Computed values

* Cd4LaY in F-43m: HSE03 softest optical mode frequency at q = 0 (negative if unstable) 59.33 cm-1
* V2Ag in Fmmm: DFT (PBEsol) softest optical mode frequency at q = 0 (negative if unstable) 61.94 cm-1, λ 0.632, electron mean free path (EMFP) at room temperature 4.715 nm